Within HSE06, MgVF6 (P-1) is found to have a calculated band gap of 3.3 eV.
Within HSE06, MgZnIn2F6 (Fm-3m) is found to have a calculated band gap of 3.6 eV.
Gd2P3N7 (P-42_1m, #113) was studied in r²SCAN, where its calculated band gap equals 3.6 eV.
InRhTi (P4/mmm, #123) was studied in r²SCAN, where its calculated band gap equals 0.0 eV.
YCe2K3S6 (C2/m, #12) was studied in HSE06, where its calculated band gap equals 2.9 eV.
Am3O4Br (Cmcm) was studied in HSE06, where its calculated band gap equals 2.6 eV.
Zn2MgLa2 (Cmmm, #65) was studied in r²SCAN, where its calculated band gap equals 0.0 eV.
SrF4 (C2/m, #12) was studied in HSE06, where its calculated band gap equals 3.8 eV.
Within HSE06, C7H4F2O2 (P21/c) is found to have a calculated band gap of 4.1 eV.
BiSnMgLa (Pmmm, #47) was studied in r2SCAN+rVV10, where its calculated band gap equals 0.0 eV.
TaFeZn2O6 (P2_1/m, #11) was studied in HSE06, where its calculated band gap equals 3.8 eV.
As measured, SiSe2 (phase not stated) has a band gap of 2.4 eV. SiSe2 (I-42d, #122) was studied in HSE06, where its calculated band gap equals 3.3 eV.
Within r²SCAN, Sn2Co3 (R-3m, #166) is found to have a calculated band gap of 0.0 eV.
ThSrNa2Te4 (P2/m, #10) was studied in HSE06, where its calculated band gap equals 1.9 eV.
Ag2EuCsTe4 (P4mm, #99) was studied in HSE06, where its calculated band gap equals 0.0 eV.
Within r²SCAN, CuMnP (Pnma, #62) is found to have a calculated band gap of 0.0 eV.
Ba3IrO6 (C2/m) was studied in HSE06, where its calculated band gap equals 1.9 eV.
Sr2MnWO6 (C2/m) was studied in HSE06, where its calculated band gap equals 3.0 eV.
Within r²SCAN, Al2Pd5Ba (Immm, #71) is found to have a calculated band gap of 0.0 eV.
Fe2MnTe3 (P2_1/m, #11) was studied in HSE06, where its calculated band gap equals 0.0 eV.
CoRbH4 (C2/m, #12) was studied in r²SCAN, where its calculated band gap equals 0.6 eV.
Within GW (G₀W₀@r2SCAN), BaCa2C2O6F2 (Cmcm, #63) is found to have a calculated band gap of 8.7 eV.
Within HSE06, U2YTl3Te6 (C2/m, #12) is found to have a calculated band gap of 1.3 eV.
Within r2SCAN+rVV10, Y4RuTe3 (Cmmm) is found to have a calculated band gap of 0.0 eV.